Simulation summary

Compound, Symmetry, System, Theory, Remark, ¹⁷⁷Hf isotropic hyperfine parameter a_iso [MHz], ¹⁷⁷Hf anisotropic hyperfine parameter b (A∥ = a + 2b) [MHz]
monoclinic hafnium(IV) oxide, P21/c, "point defect B_Hf, charge +1, spin 1, about C1 symmetry, nucleus: Hf with 7 O at 2.03 to 2.25 Å, 6.3 Å from the atom with the most spin", DD-PBE0 on HSE06 geometries, "a lower, rearranged state exists; the isotropic part lacks core polarization", 15.7, 2.52